Calculated properties

rev-vdW-DF2 predicts that Al(N(CH3)3) adsorbed on Ir(111) has a net charge of the adsorbed species by Bader analysis of 1.97 e, a work-function difference between the surface with and without the adsorbate, one adsorbate per 1.03 nm² of -2.52 eV and a highest harmonic wavenumber of the adsorbate of 3039 cm⁻¹.
rev-vdW-DF2 gives SiHCl2 adsorbed on Si-terminated tetragonal MoSi2(112) precovered with 4.0 N(CH3)2 per nm² (1.24 nm² cell) a net charge of the adsorbed species by Bader analysis of -0.32 e, an adsorption-induced work function change of 0.36 eV and a highest harmonic wavenumber of the adsorbate of 2203 cm⁻¹.
rev-vdW-DF2 gives CCHC adsorbed on I-precovered Rh(111) with 4.0 I atoms per nm² (1.01 nm² cell) a net charge of the adsorbed species by Bader analysis of -0.61 e, an adsorption-induced work function change of -0.04 eV and a highest harmonic wavenumber of the adsorbate of 3034 cm⁻¹.
r2SCAN+rVV10 predicts that SF4 on Ru(0001)-(1×1)-H with H in fcc hollow sites (coverage 0.99 per nm², intact) has a net charge of the adsorbed species by Bader partitioning of -0.05 e and a work function change upon adsorption of 0.18 eV.
r2SCAN+rVV10 gives SiMe3(NHSiMe3) adsorbed on bare C54-TiSi2(001) (coverage 0.64 per nm², intact) (remark: the thin slab distorts; the surface is metastable, as it has a lower form; a bond of the surface opens) a net charge of the adsorbed species by Bader partitioning of -0.06 e and a work function change upon adsorption of -0.53 eV.
rev-vdW-DF2 predicts that the Mo(CH2CHCHCH2)/Mo(110) adsorption system has a net charge of the adsorbed species by Bader analysis of -1.11 e, a work-function difference between the surface with and without the adsorbate, one adsorbate per 1.12 nm² of -0.79 eV and a highest harmonic wavenumber of the adsorbate of 3052 cm⁻¹.
r2SCAN+rVV10 predicts that HexSH adsorbed on amorphous Si2N2O with 1.7 NH2, 3.4 OH and 3.4 NH per nm² (coverage 0.85 per nm², intact) (remark: one small patch, and a learned potential made the glass; the surface is metastable, as it has a lower form) has a net charge of the adsorbed species by Bader partitioning of 0.02 e and a vacuum level shift upon adsorption of -0.11 eV.
r2SCAN+rVV10 gives C2H4 adsorbed on bare Cu(111) (coverage 1.14 per nm², intact) a net charge of the adsorbed species by Bader partitioning of -0.05 e and a work function change upon adsorption of -0.66 eV.
r2SCAN+rVV10 gives benzaldehyde adsorbed on amorphous SiO2 with 4.1 OH per nm² (coverage 0.69 per nm², intact) (remark: one small patch, and a learned potential made the glass; the surface is metastable, as it has a lower form; at best metastable, as a reacted form is lower in r2SCAN+rVV10) a net charge of the adsorbed species by Bader partitioning of 0.08 e and a vacuum level shift upon adsorption of 0.10 eV.
rev-vdW-DF2 gives Ti(CH2)(CH3) adsorbed on the Si-terminated TiSi(210) surface (b < c < a) a net charge of the adsorbed species by Bader analysis of -0.62 e, a work-function difference between the surface with and without the adsorbate, one adsorbate per 0.97 nm² of -0.88 eV and a highest harmonic wavenumber of the adsorbate of 2941 cm⁻¹.
rev-vdW-DF2 predicts that Co(PF3)2 adsorbed on CoAl(110) exposing both Al and Co atoms has a net charge of the adsorbed species by Bader analysis of -0.67 e, a work-function difference between the surface with and without the adsorbate, one adsorbate per 0.91 nm² of 0.63 eV and a highest harmonic wavenumber of the adsorbate of 853 cm⁻¹.
r2SCAN+rVV10 gives N2 adsorbed on hydroxylated m-ZrO2(-111), 4.5 bridging OH nm⁻² (coverage 0.75 per nm², intact) a net charge of the adsorbed species by Bader partitioning of -0.01 e and a vacuum level shift upon adsorption of -0.07 eV.
r2SCAN+rVV10 predicts that AlEt3 adsorbed on bare anatase TiO2(101) (coverage 0.86 per nm², intact) (remark: at best metastable, as a reacted form is lower in r2SCAN+rVV10) has a net charge of the adsorbed species by Bader partitioning of 0.24 e and a vacuum level shift upon adsorption of -0.08 eV.
r2SCAN+rVV10 gives AlMe3 adsorbed on a free monolayer of MoS2 (coverage 0.72 per nm², intact) a net charge of the adsorbed species by Bader partitioning of 0.02 e and a vacuum level shift upon adsorption of 0.24 eV.
r2SCAN+rVV10 gives adsorbed TiF4 on β-Si3N4(0001) with surface densities of 6.0 nm⁻² NH2 and 6.0 nm⁻² NH (coverage 0.67 per nm², intact) a net charge of the adsorbed species by Bader partitioning of -0.23 e and a vacuum level shift upon adsorption of 1.00 eV.
r2SCAN+rVV10 gives acetic acid adsorbed on chlorinated monoclinic HfO2(-111), with 2.3 terminal Cl and 6.9 bridging Cl per nm² (coverage 0.76 per nm², intact) a net charge of the adsorbed species by Bader partitioning of 0.03 e and a vacuum level shift upon adsorption of -0.76 eV.
rev-vdW-DF2 gives the CHOH/Pt(111) adsorption system a net charge of the adsorbed species by Bader analysis of 0.10 e, a work-function difference between the surface with and without the adsorbate, one adsorbate per 1.29 nm² of -0.16 eV and a highest harmonic wavenumber of the adsorbate of 3227 cm⁻¹.
rev-vdW-DF2 predicts that Ti(NH)F adsorbed on TiN(100) exposing both N and Ti atoms has a net charge of the adsorbed species by Bader analysis of -0.39 e, a work-function difference between the surface with and without the adsorbate, one adsorbate per 1.07 nm² of 0.38 eV and a highest harmonic wavenumber of the adsorbate of 3435 cm⁻¹.
rev-vdW-DF2 predicts that Hf(CH3)Cp adsorbed on Si-terminated HfSi(210) (axes b < c < a) has a net charge of the adsorbed species by Bader analysis of 0.27 e, a work-function difference between the surface with and without the adsorbate, one adsorbate per 1.07 nm² of -0.72 eV and a highest harmonic wavenumber of the adsorbate of 3147 cm⁻¹.
r2SCAN+rVV10 predicts that AlHMe2 adsorbed on amorphous Al2O3 with 7.2 OH per nm² (coverage 0.90 per nm², intact) (remark: one small patch, and a learned potential made the glass; the surface is metastable, as it has a lower form; a bond of the surface opens) has a net charge of the adsorbed species by Bader partitioning of 0.04 e and a vacuum level shift upon adsorption of 0.11 eV.
r2SCAN+rVV10 predicts that tricarbonyl(1,3-cyclohexadiene)ruthenium adsorbed on Co(0001), with a full layer of H in fcc hollows (coverage 1.19 per nm², intact) has a net charge of the adsorbed species by Bader partitioning of -0.02 e, a work function change upon adsorption of -0.04 eV and an absolute net spin population of the adsorbate from Hirshfeld analysis of 0.00 μ_B.
r2SCAN+rVV10 gives CH4 on unpassivated, bare Pd(111) (coverage 0.95 per nm², intact) a net charge of the adsorbed species by Bader partitioning of 0.00 e and a work function change upon adsorption of -0.21 eV.
rev-vdW-DF2 gives C atom adsorbed on the Al-terminated Al3Ti(110) surface a net charge of the adsorbed species by Bader analysis of -2.43 e, a work-function difference between the surface with and without the adsorbate, one adsorbate per 1.4 nm² of 0.01 eV and a highest harmonic wavenumber of the adsorbate of 540 cm⁻¹.
rev-vdW-DF2 gives atomic H adsorbed on Ni/Si-terminated NiSi(111) precovered with 5.2 H per nm² (1.16 nm² cell) (remark: the layer rearranges into a higher form than its reference, and a lower one may exist; the search may have missed a lower arrangement of the layer) a net charge of the adsorbed species by Bader analysis of -0.62 e, an adsorption-induced work function change of 0.00 eV and a highest harmonic wavenumber of the adsorbate of 2018 cm⁻¹.
rev-vdW-DF2 predicts that Al(CH3CH(CH2)CH3) adsorbed on Al/Sc-terminated Al3Sc(111) precovered with 13.8 Al per nm² (1.16 nm² cell) has a net charge of the adsorbed species by Bader analysis of 0.54 e, an adsorption-induced work function change of -0.19 eV and a highest harmonic wavenumber of the adsorbate of 3000 cm⁻¹.
r2SCAN+rVV10 gives CO2 on free-standing single-layer h-BN (coverage 0.74 per nm², intact) a net charge of the adsorbed species by Bader partitioning of -0.01 e and a vacuum level shift upon adsorption of 0.00 eV.
r2SCAN+rVV10 gives H2O/GaN(10-10)-(OH,H) with one OH on every top Ga and one H on every top N (coverage 1.01 per nm², intact) a net charge of the adsorbed species by Bader partitioning of -0.02 e and a vacuum level shift upon adsorption of -0.23 eV.
r2SCAN+rVV10 predicts that MeSO3H adsorbed on Si0.5Ge0.5(100)-(2×1), with one H on each dimer atom (coverage 0.82 per nm², intact) (remark: one random arrangement of the alloy) has a net charge of the adsorbed species by Bader partitioning of -0.06 e and a vacuum level shift upon adsorption of -0.25 eV.
r2SCAN+rVV10 gives SiH3(NMe2) adsorbed on fluorinated wurtzite ZnO(10-10), with 11.9 F per nm² (coverage 0.75 per nm², intact) (remark: the surface is metastable, as it has a lower form; at best metastable, as a reacted form is lower in r2SCAN+rVV10; a bond of the surface opens) a net charge of the adsorbed species by Bader partitioning of 0.19 e and a vacuum level shift upon adsorption of -1.38 eV.
rev-vdW-DF2 gives SiH adsorbed on Si-terminated NbSi2(10-12) a net charge of the adsorbed species by Bader analysis of -0.19 e, a work-function difference between the surface with and without the adsorbate, one adsorbate per 1.53 nm² of -0.06 eV and a highest harmonic wavenumber of the adsorbate of 2095 cm⁻¹.
r2SCAN+rVV10 predicts that COS on the bare CoSi2(111) surface, terminated by a complete Si-Co-Si trilayer (coverage 0.91 per nm², intact) (remark: at best metastable, as a reacted form is lower in r2SCAN+rVV10) has a net charge of the adsorbed species by Bader partitioning of -1.34 e and a work function change upon adsorption of -0.10 eV.
rev-vdW-DF2 predicts that the Mo2N(001) slab (β phase, Mo/N termination) with Mo(HI)(NH)I adsorbed (remark: the program warned about an electronic state; some starts fell apart, so it may be short-lived) has a net charge of the adsorbed species by Bader analysis of -0.59 e, a work-function difference between the surface with and without the adsorbate, one adsorbate per 1.08 nm² of -0.31 eV and a highest harmonic wavenumber of the adsorbate of 3380 cm⁻¹.